Calculated properties

formula	symmetry	system	theory	E_f [eV atom⁻¹]
Ag2CdSiSeTe3	Aem2	Cm atomic arrangement with 42% mixed pairs	HSE06 hybrid DFT	-0.3